Simulation summary

anatase TiO2 [I41/amd], Y on Ti's site, charge 0, spin 1/2, about C2v symmetry, nucleus: O with 2 Ti at 2.14 Å and 1 Y at 2.33 Å, with the most spin / PBEsol on HSE06 geometries (remark: a lower, rearranged state exists) / ¹⁷O A_iso: -26.5 MHz / ¹⁷O anisotropic HFCC A_aniso (A∥ = A_iso + 2A_aniso): -104 MHz / nuclear quadrupole coupling constant of ¹⁷O: -11.0 MHz / Voronoi atomic spin population ρ: 0.719 electrons
NiSi2 [Fm-3m], Co migration by the vacancy mechanism, starting from Co on Si's site and a vacancy of Si, whose lowest pair has Co moved to Ni's site / RPBE on r2SCAN geometries (remark: not checked against measurements; an upper bound; activation energies built on it missed their lab check) / activation energy for migration in three dimensions: 1.98 eV / highest transition-state energy among the impurity hops, referenced to the ground-state impurity–vacancy complex: 1.23 eV
alpha-cristobalite SiO2 (101) surface, single silanol coverage 4.9 /nm², reaction O-Mg(EtCp)* + O3 → O-Mg(EtCpO3)* (oxidant's insertion; following O-H* + Mg(EtCp)2 → O-Mg(EtCp)* + EtCpH; the grafted Mg is bonded to one O and one OH of the surface), lateral cell area of 1.63 nm² / r2SCAN+rVV10 (remark: not checked against measurements) / adsorption energy of the reactant before it reacts (negative values mean binding): -0.57 eV / reaction energy ΔE, separated reactants → product: -1.22 eV / E(product, best site found) − E(separated reactants): -1.31 eV
Sn–N bond cleavage in Sn(OH)3-NHSn(OH)3 (a cluster model of an oxidized tin nitride surface) by HF2⁻ in aqueous solution, extra explicit waters: 3, etchant: 1 M, path: new group binds to the metal first / PBE0-D3(BJ)/SMD//B3LYP-D4 (remark: this method missed its lab check; includes the metal's uptake of water; the metal may hold too few waters; forms with a further bridge, which can be much lower, were left out) / Gibbs free energy of TS2 (Sn–F bond formation with H transfer) relative to the separated reactants at 25 °C: -84.1 kJ/mol / relative free energy of the bond-intact second intermediate bearing a new non-aqua ligand on the metal (25 °C, sum of isolated reactants set to zero): -135.8 kJ/mol
bare WC(0001), ending in W, ordered monolayer of the carboxylic acid C19H38O2 (R-COOH → RCOO* + ½ H2, R = octadecyl), 3.9 × 10¹⁴ molecules/cm², 2 per cell / rev-vdW-DF2 (remark: this kind of calculation missed its lab check; such changes were mostly too negative; a carboxylate has bent over, and binds through its carbon too) / work function shift ΔΦ on coating: -1.37 eV
bare Rh(111), band of the in-plane vibration of H bonded to three Rh (the higher in wavenumber of 2 such; one mode per cell) at the reacting site after the step H2O → OH* + H* (H2O dissociates at a bond to H), 1.0 nm² cell / rev-vdW-DF2 (remark: not checked against measurements; the product may have lower forms) / infrared intensity per cell for polarization perpendicular to the surface: 0.0 km/mol
hydroxylated bixbyite In2O3(111) with 3.4 bridging OH/nm², reaction O-H* + GaCl3 → O-GaCl2* + HCl (first ligand exchange), lateral cell area of 1.78 nm² / rev-vdW-DF2//r2SCAN+rVV10 (remark: not checked against measurements; other bonds change too) / reaction energy from separated reactants to separated products: -0.89 eV / energy of the adsorbed products relative to the separated reactants, before desorption: -1.05 eV / energy required to desorb the gaseous product: 0.16 eV
rock salt zirconium nitride, zirconium-site niobium paired with a vacancy on the zirconium sublattice, in the lowest-lying minimum on its diffusion path / RPBE (remark: a rival form or path lies close; not checked against measurements) / V_rel: -5.9 Å^3
α-Al2O3 [R-3c], Os on Al's site, charge +3, spin 1, about C1 symmetry, nucleus: O with 1 Os at 1.84 Å and 3 Al at 1.94 to 2.19 Å, 1.84 Å from the atom with the most spin / hybrid DFT (HSE06) / p-projected spin magnetization within the atom's PAW sphere: 0.083 electrons
first transition state in the aqueous cleavage of the Si-N bond of SiF2-NH in the ring SiF2NH(SiH2NH) (a cluster model of silicon nitride) by water, 3 further explicit waters, in pure water, associative path; at this point: Si-O forms / B3LYP-D4/C-PCM / Si(central)–N(leaving) bond length: 1.730 Å / imag. freq. (abs. value): 77 1/cm / incipient Si–O bond length: 2.416 Å / forming bond–leaving group bond angle: 168 °
o-hafnium oxide [Pca21, orthorhombic], oxygen-site nitrogen, O site with Hf coordination number 4 and average bond distance 2.18 Å, supercell moment 0 μB for charge +5, 1 μB for charge +4, metastable atomic arrangement for charge +5 / DFT (r2SCAN) (remark: it has rearranged away from the named sites; one charge is never the lowest (negative U); an unsure charge correction; one charge would lose its carrier to a band; a lower structure may be missing; such barriers missed their lab check, and real ones can be far lower) / classical hole capture barrier at charge +4 from the configuration coordinate diagram: 0.54 eV
Ti substituting for Al at the coincidence interface of Al3Sc(111) with N-terminated WC-type TaN(0001), Γ = 1/0.87 atoms/nm², 1:4 interface supercell, twisted by 0°, TaN lattice strained -1.6% and -1.6% / RPBE (remark: the same calculation in r2SCAN missed its lab check; an idealized interface, with no sites tried inside the TaN; a lower, rearranged form isn't counted; the conductor would break within itself first; the fracture surfaces are metastable) / change in Griffith work of interfacial separation per solute atom (Rice-Wang, negative if embrittling), solute on the TaN fracture surface: -2.00 eV
amorphous Ga-Zn mixed oxide with a molar Ga-to-Zn ratio of 1:2, Zn atom (bonded to 4 O; 3.37 Å from the defect) at an O vacancy (charge 0; the missing O was bonded to 4 Zn; nearest metals Zn at 1.4 Å, Zn at 1.4 Å, Zn at 1.7 Å, Zn at 3.1 Å and Zn at 3.4 Å) / HSE06 on r2SCAN geometries (remark: such values missed their lab check; a learned potential made the glass) / zinc-67 quadrupolar coupling C_Q: 22.3 MHz
gallium phosphide, gallium-site silicon paired with a vacancy on the phosphorus sublattice, charge +1, spin 1/2, about Cs symmetry, nucleus: Ga with 4 P at 2.36 to 2.37 Å, 7.66 Å from the atom with the most spin, mean of 2 alike / hybrid DFT (HSE06) (remark: this charge is never the stable one; the isotropic part lacks core polarization) / ⁶⁹Ga principal hyperfine coupling constant (smallest in magnitude): 32.4 MHz / ⁶⁹Ga A-tensor eigenvalue of intermediate magnitude: 33.1 MHz / gallium-69 hyperfine parameter along the principal axis of strongest coupling: 40.9 MHz
bare AlN(10-10), ordered monolayer of the carboxylic acid C5H10O2 (R-COOH → RCOO* + H*, R = butyl, H* on a surface anion), 3.24 molecules per nm², 1 per cell / r2SCAN+rVV10 on rev-vdW-DF2 geometries (remark: this kind of calculation missed its lab check; such changes were mostly too negative) / ΔΦ (vacuum level shift, no band bending): -1.50 eV
amorphous HfSiO4, reaction Hf-O + H2S → Hf-SH + H-O of one molecule with one Hf-O bond, at one 1.97 Å bond picked for a low product, with the attacked Hf bonded to 6 O, and the leaving O to 2 Hf at an angle of 107° to the bond / transition-state theory on r2SCAN+rVV10 (remark: not checked against measurements; a learned potential made the glass; other bonds change too; the search is unsure in glasses with a metal; the attacked bond doesn't fully break; no tunnelling or back reaction) / log10 per-bond rate (s⁻¹, equilibrated with 1 bar of gas, 400 °C): 5.3 / log10 per-bond rate (s⁻¹, equilibrated with 1 bar of gas, 900 °C): 5.0